Simulation summary

YMnNiGe2 in I-4m2, (100) surface, 8.0 Å film by GGA-PBEsol → density of states within about 0.2 eV of the Fermi level 0.776 states/eV per atom, spin polarisation near the Fermi level -22.05 %, largest spin moment on one atom 3.315 μB
Pd3Ni7 in C2/m, (100) surface, 12.7 Å film by HSE → density of states within about 0.2 eV of the Fermi level 0.266 states/eV per atom, spin polarisation near the Fermi level -22.10 %, largest spin moment on one atom 1.244 μB
K3N in P63/mcm, S substituting for N, 1 in 6 by vdW-DF-C09 → density of states within about 0.4 eV of the Fermi level 0.699 states/eV per atom
monoclinic AsCd2HgI3 in Pm by GGA-PBEsol → computed widest gap near the Fermi level 0.785 eV, computed gap between filled and empty levels 0.785 eV
triclinic BaInPt2Sn in P-1 by r2SCAN+SOC → density of states within about 0.4 eV of the Fermi level 0.525 states/eV per atom
rhombohedral GeSi6Sn7 in R3m by HSE → density of states within about 0.4 eV of the Fermi level 0.084 states/eV per atom
monoclinic tungsten diarsenide(010) slab in C2/m, film 6.6 angstroms in thickness by r²SCAN → work function 4.83 eV
15R-SiC in R3m, Zn substituting for Si (site 3 of 5), 1 in 35 by HSE (remark: doubtful: the moment doesn't fit the electron count, so bands are partly filled on this k-mesh) → computed widest gap near the Fermi level 1.928 eV, computed gap between filled and empty levels 0.000 eV, net spin moment of the cell 1 μB, largest spin moment on one atom 0.277 μB; vs observed: undoped SiC (15R, R3m): band gap = 3.0 eV (indirect)
Al8PAs7 in R3, neutral As-on-Al antisite (site 4 of 4), 64-atom cell, from the pure elements by r2SCAN+D3(BJ) (remark: doubtful: it includes the strain energy of another functional's geometry) → formation energy 1.77 eV
monoclinic C3GeSi in Cm, neutral point defect V_C (site 3 of 6), cell size N_atoms = 30 by OFR2 → density of states within about 0.4 eV of the Fermi level 0.142 states/eV per atom
rhombohedral IrNaO6Pb2 in R3, point defect In_Pb (site 1 of 2), substituted fraction x = 1/6 by PET-MAD-S 1.6 (machine-learned potential) → substitution energy -1.14 eV
monoclinic Ag2AlCu3(110) slab in P2/m, film 9.4 angstroms in thickness by LDA → work function 4.82 eV
alamosite (lead metasilicate), neutral point defect V_Pb (site 1 of 3), cell size N_atoms = 60 by r²SCAN → computed widest gap near the Fermi level 2.950 eV, computed gap between filled and empty levels 0.496 eV
monoclinic I6K2RbTl3 in C2/m by TPSS → mean electron effective mass 0.45 m_e
trigonal Mo3Nb2W4 in P-3m1, neutral point defect Nb_Mo (next to 8 W), 36-atom supercell, referenced to the pure elements by PET-MAD-S 1.6 (machine-learned potential) → formation energy -0.05 eV
spinel MnNi2O4 by MS2 → density of states within about 0.4 eV of the Fermi level 0.408 states/eV per atom, spin polarisation near the Fermi level 100 %, largest spin moment on one atom 3.586 μB
monoclinic FeSi2Ti2 in C2/m, point defect Sb_Si (next to 3 Fe, 1 Si and 5 Ti), substituted fraction x = 1/12 by HISS (remark: doubtful: the average over energy may be far from the value at the Fermi level itself, and can even change the other way) → density of states within about 0.4 eV of the Fermi level 0.333 states/eV per atom
orthorhombic gadolinium nickelate, point defect S_O (4-fold site), substituted fraction x = 1/24 by GGA-PBEsol (remark: doubtful) → net spin moment of the cell 60.32 μB
In2Ga2AsSb3 in P3m1, (11-20) surface, 8.8 Å film by MACE-MPA-0 (machine-learned potential) → surface energy 0.30 J/m2
tetragonal ordered Ta0.25Nb0.75Ni in I4mm by r²SCAN → volume 14.4 Å³/atom
cubic Cl6CsV in F-43m by GLLB-SC → computed widest gap near the Fermi level 1.895 eV, computed gap between filled and empty levels 1.895 eV
cubic FeMnTi2(110) slab in Fm-3m, film 4.1 angstroms in thickness by r²SCAN (remark: doubtful) → net magnetic moment 0.64 μB/atom
tetragonal YRS in I4/mmm, point defect Cu_Rh, substituted fraction x = 1/10 by MACE-MPA-0 (machine-learned potential) → substitution energy 1.77 eV
tetragonal As4Ge2Sn in P-42m, point defect Ga_Sn, substituted fraction x = 1/4 by optPBE-vdW (remark: doubtful: it includes the strain energy of another functional's geometry) → substitution energy 0.05 eV
orthorhombic NaO3Os(100) slab in Pnma, film 10.7 angstroms in thickness by MACE-MPA-0 (machine-learned potential) → surface energy 1.04 J/m2
trigonal ordered Ga1.5Al1.5N2P in P3m1, point defect S_N (site 3 of 4), substituted fraction x = 1/12 by r2SCAN+SOC → density of states within about 0.4 eV of the Fermi level 0.119 states/eV per atom
trigonal Al3Ni2Ru in P-3m1, neutral point defect Al_Ru, cell size N_atoms = 36 by HSE → density of states within about 0.4 eV of the Fermi level 0.332 states/eV per atom
Hf4AlC2Te in P-6m2, (11-20) surface, 8.4 Å film by optB88-vdW (remark: doubtful: it includes the strain energy of another functional's geometry) → surface energy 1.92 J/m2
orthorhombic Ag3PSe4 in Pmn2_1, point defect Ni_Ag (site 2 of 2), substituted fraction x = 1/12 by HSE → computed widest gap near the Fermi level 1.377 eV, computed gap between filled and empty levels 1.377 eV, net spin moment of the cell 1 μB, largest spin moment on one atom 0.920 μB
orthorhombic GeNiZr(010) slab in Pnma, film 3.9 angstroms in thickness by r²SCAN → work function 4.32 eV
hexagonal C2PSnTa4 in P-6m2 by r2SCAN+SOC (remark: doubtful: it includes the strain energy of another functional's geometry) → formation energy -0.64 eV/atom
monoclinic HfScTe4 in P2/m by rVV10 → volume 31.2 Å³/atom